Simulation summary

## HfSeS (space group P3̄m1, #164), point defect I_Se (site 1 of 2), 1 out of 16
r2SCAN+D3(BJ) results
substitution energy: 0.59 eV

## Y₂GeSiO₇ (space group Cm, #8), point defect F_O (site 5 of 5), 1 out of 21
DFT-LDA results
remark: doubtful: it includes the strain energy of another functional's geometry
substitution energy: 2.05 eV

## ZrSiC₂ (space group R3m, #160), point defect Ga_Si, 1 out of 7
GGA-PBEsol results
substitution energy: 1.59 eV

## NbVC₂ (space group P6̄m2, #187), point defect S_C, 1 out of 18
GGA-PBEsol results
substitution energy: -1.95 eV

## InN, point defect Si_N, 1 out of 18
DFT-LDA results
remark: doubtful
substitution energy: 3.53 eV

## ordered RuGe₀.₂₅Si₀.₇₅ (space group R3, #146), point defect Bi_Si, 1 out of 12
MACE-MPA-0 (machine-learned potential) results
substitution energy: 3.18 eV

## In2GaN3 (space group P3m1), Pb substituting for Ga (site 1 of 2), 1 in 6
DFT-LDA results
substitution energy: 2.45 eV

## La2Bi (space group I4/mmm), Hf substituting for La (5-fold site), 1 in 20
revPBE results
remark: doubtful: it includes the strain energy of another functional's geometry
substitution energy: 2.38 eV

## ordered Mo₀.₅W₀.₅S₂ (space group P6̄m2, #187), point defect Cr_Mo, 1 out of 4
PET-OMat-S+D3(BJ) (machine-learned potential) results
substitution energy: 0.70 eV

## Ga₃InSeS₃ (space group P3m1, #156), point defect P_Se, 1 out of 4
SevenNet-l3i5+D3(BJ) (machine-learned potential) results
substitution energy: 1.44 eV

## W4S3Se5 (space group P3m1), Br substituting for S (site 2 of 3), 1 in 9
PET-OMAD-S+D3(BJ) (machine-learned potential) results
substitution energy: 1.35 eV

## rock-salt LaTe (space group Fm3̄m, #225), point defect Sc_La, 1 out of 16
PET-MAD-S 1.6 (machine-learned potential) results
substitution energy: 1.41 eV